Simulation summary

- Sr3La(BO3)3 (space group R-3): r2SCAN+U, at the ground state's structure estimated depth of the Ce³⁺ 5d level below the conduction band edge 0.61 eV
- Hf7O11N2 (space group P1): r2SCAN+rVV10 crystallographic density D_x 10.64 g/cm^3, formation energy ΔE_cp relative to the most competing phases 45 meV/atom, energy of cohesion 7.87 eV atom⁻¹
- Cr2Si (space group I4/mcm): r2SCAN crystallographic density D_x 5.41 g/cm^3, formation energy ΔE_cp relative to the most competing phases 98 meV/atom, energy of cohesion 3.97 eV atom⁻¹, total density of states (TDOS) at E_F 0.76 per eV per atom
- K2MgAu9 (space group Pmm2): r2SCAN cell volume per atom 21.5 Å3/atom
- Cs4PtSn9 (space group Cmme): r2SCAN+rVV10 formation energy -0.33 eV atom⁻¹
- InAsO3 (space group Pnma): r2SCAN, without spin-orbit coupling, over all directions electron effective mass 0.88 mₑ
- Hf12Ga4Sn5B12 (space group P321): r2SCAN formation energy -0.73 eV atom⁻¹
- CeTe2O6(11-2) slab (space group P21/c): r2SCAN surface formation energy 0.47 J m-2
- Ba2ZrSe2S2 (space group Pbam): r2SCAN formation energy -2.05 eV atom⁻¹
- Zr7Ni4Pd21 (space group P63/mmc): r2SCAN formation energy -0.69 eV atom⁻¹
- Cu2CdSiSe4(001) slab (space group I-42m): r2SCAN surface formation energy 0.30 J m-2
- CaLaAlTiO6 (space group Pc): r2SCAN formation energy -3.52 eV atom⁻¹